Hf on Al's site next to Mg on Al's site in alpha-Al2O3 [R-3c] (in its lowest form at each charge) was studied in r2SCAN meta-GGA (remark: the supercell may bias an open shell's anisotropy; not checked against measurements), where its lowest eigenvalue of the elastic dipole tensor in charge state -1, with the Fermi level at the VBM (positive for lattice expansion) equals 12.0 eV, its intermediate principal double-force moment of the defect (elastic dipole, positive = expansive), charge -1, Fermi level at the top of the valence band equals 32.9 eV and its largest elastic dipole eigenvalue at charge -1, Fermi energy at the valence-band maximum (positive if the lattice expands) equals 32.9 eV.
Within r²SCAN molecular dynamics, the recoil ejection of SiF2(OH) from the surface of α-cristobalite SiO2(101) slab with F coverage 4.9 nm⁻² and 3.7 nm⁻² of additional HF (13.49 eV of recoil energy imparted along the outward normal to the entire SiF2(OH) moiety, attached via 1 Si–O bond with its Si lying 1.03 Å beneath the topmost atom, 1.63 nm² simulation cell, 0 K, single run) is found to have a normal kinetic energy of SiF2(OH) at 124.43 fs of 0.86 eV.
Within TASK, gallium substituting for hafnium near the interface of amorphous HfO2 on amorphous InGaZn4O7 (layer: amorphous HfO2, distance from interface 1: 1.0 Å, bonded atoms: 7 O) (remark: one site in one model; a metastable level in HSE06; includes a wider rearrangement of the stack; involves a charge at which the stack's own anions bond to each other; not converged with the cell's size; the same calculation in HSE06 missed its lab check) is found to have an ε(+1/0) − E_VBM, a-InGaZn4O7 of 1.09 eV.
Within rev-vdW-DF2, an ordered monolayer of the phosphonic acid C11H26NO3P (R-PO(OH)2 → RPO3H* + ½ H2, R = 11-aminoundecyl) on clean Rh(111) (remark: not checked against measurements; a small difference, which magnifies errors) is found to have a differential reaction energy per molecule from 3.22 to 4.02 molecules/nm² (negative = favorable) of -2.6 eV and a differential reaction energy per molecule from 4.02 to 4.60 molecules/nm² (negative = favorable) of -2.2 eV.
Si on Ag's site in Ag [Fm-3m] was studied in PBEsol on r²SCAN geometries (remark: not checked against measurements), where its dissolution energy of Si, referenced to bulk Si equals 0.11 eV.
Within PW6B95-D3(BJ)//ωB97X-D3(BJ), ZrH2F2 + H2 → ZrH3F + HF (gas-phase protonolysis) (remark: the same calculation in ωB97M-V missed its lab check on transition metals' reaction enthalpies) is found to have a ΔH_rxn at 298 K of 231.6 kJ/mol.
Within rev-vdW-DF2, CH3CH2CH2 adsorbed on Al/Cu-terminated η2-CuAl(001) (axes b < c < a) (remark: this method missed its lab check) is found to have a reaction energy of formation from gaseous CH4 and gaseous H2 of 1.18 eV.
Within r2SCAN meta-GGA, a P-for-O substitution in tetragonal perovskite lead titanate (2c site, 2-fold coordinated by titanium, average site–Ti distance 1.97 Å) is found to have a number of unpaired spins in charge state +7 of 0.0, a number of unpaired spins in charge state +6 of 1, a number of unpaired spins in charge state +5 of 0.0, a number of unpaired spins in charge state -1 of 0.0 and a local magnetic moment on the P atom in charge state +6, within its PAW sphere of 0.24 Bohr magnetons.
Within ωB97M-V with measured sublimation enthalpies, the reaction [Al(N(CH3)2)3]2(g) + 1/2 [NiCl2]2(g) → Ni(s) + 2 Al(N(CH3)2)2Cl(g) + 2 CH3NCH2(g) + H2(g) (remark: this method missed its lab check) is found to have a ΔH_r at 298 K of 2.02 eV.
Within r2SCAN meta-GGA, a Zn atom (bonded to 4 O; 1.97 Å from the defect) at an O vacancy (charge +2; the missing O was bonded to 1 Ga and 2 Zn; nearest metals Zn at 2.0 Å, Ga at 2.0 Å, Zn at 2.2 Å, Ga at 3.2 Å and Zn at 3.2 Å) in a-GaZnO (Ga:Zn = 1:2) (remark: such values missed their lab check; a learned potential made the glass; includes a lasting rearrangement of the glass) is found to have a C_Q (e²qQ/h) of ⁶⁷Zn of -19.8 MHz and a quadrupolar asymmetry parameter η_Q of 0.80.
Within HISS, a Ti-for-Al substitution paired with a H interstitial in aluminum nitride (net magnetization 1 μB (q = +1), 0 μB (q = 0), metastable geometry for q = +1) (remark: one charge is never the lowest (negative U)) is found to have a configuration coordinate displacement ΔQ for the +1/0 transition of 1.32 amu^½ Å and a maximum ionic displacement between the +1 and 0 charge states of 0.27 Å.
an intermediate of the gas-phase ligand exchange Sc(Me-amd)Cp2 + SiH3N(CH3)2 → Sc(N(CH3)2)Cp2 + SiH3N(C(CH3)(NCH3))(CH3) (singlet, with both the old and the new bonds; Me-amd: N,N'-dimethylacetamidinate) was studied in ωB97X-D3(BJ), where its interatomic distance R(Sc-N) for the bond cleaved during the reaction equals 2.21 Å, its Mayer bond order of the Sc–N bond broken in the reaction equals 0.55, its interatomic distance R(Si-N) for the bond cleaved during the reaction equals 1.86 Å, its Mayer bond order of the Si–N bond broken in the reaction equals 0.76, its Sc-N internuclear distance for the bond formed in going from reactants to products equals 2.36 Å and its Sc-N Mayer bond order (bond formed by the reaction) equals 0.39.
A Ge-for-Zr substitution paired with a Si-for-Zr substitution in monoclinic zirconia (defect charge +1, electron spin 1/2, point symmetry ~C1) was studied in HSE06 hybrid DFT, where its integrated spin density summed over all Ge sites equals 0.00 electrons, its integrated spin density summed over all O sites equals 1.03 electrons, its integrated spin density summed over all Si sites equals -0.01 electrons and its integrated spin density summed over all Zr sites equals -0.02 electrons.
Within LAK with a full core hole on r²SCAN geometries, an O atom (neighbours Ga at 1.85 Å (which has 4 O), In at 2.19 Å (6 O), In at 2.22 Å (4 O); 3.24 Å from the defect) at an O vacancy (charge 0; the missing O was bonded to 3 In and 1 Zn; nearest metals In at 1.9 Å, Zn at 1.9 Å, In at 2.1 Å, In at 3.2 Å and Zn at 3.5 Å) in amorphous In-Ga-Zn-O (In:Ga:Zn = 3:2:1) (convolved with a 1 eV broadening function, energies calibrated on the observed peak of ZnO) (remark: not checked against measurements; a learned potential made the glass; it may ionize in a larger cell) is found to have an absolute height of the 1st of 3 peaks in the oxygen K-edge absorption spectrum of 0.94 Mb, an O K-edge absorption cross section at the 2nd of 3 peaks of 0.86 Mb and an O K-edge XAS peak height (absolute cross section, 3rd of 3 peaks) of 0.42 Mb.
A surface O atom (bonded to H and Hf, and to Ta of the adsorbate; donating an H bond to O; 0.3 Å above the adsorbate-free surface's top heavy atom) beside intact adsorbed TaF5 on surface-hydroxylated m-HfO2(-111) (2.3 OH_t and 2.3 OH_br per nm²) (0.76 nm⁻² coverage) was studied in r²SCAN on r²SCAN+rVV10 geometries (remark: partly dissociated, with a bond stretched by over 18%; a bond of the surface opens), where its ground-state partial charge on O from Bader analysis equals -1.28 e and its Bader charge on O in the core-hole state, including the charge of the hole equals -0.81 e.
a 2-atom In cluster on W(110), with half a layer of O in threefold hollows (2×1) (lowest form found, unreacted with the surface) was studied in r²SCAN+rVV10 (remark: this method missed its lab check), where its binding energy per atom relative to isolated adatoms (positive = bound) equals 0.07 eV, its E_detach (one atom to an isolated adatom) equals 0.15 eV and its average energy per atom needed to remove all atoms of the cluster from the surface to vacuum as free atoms equals 2.82 eV.